Simulation summary

Task: estimate the HSE06 + spin-orbit coupling result for trigonal As2Se3 [P-3m1, trigonal].
Answer: undoped conductivity over relaxation time (600 K) 0.0030 ×10¹⁸ per Ω m s and undoped conductivity over relaxation time (900 K) 0.090 ×10¹⁸ per Ω m s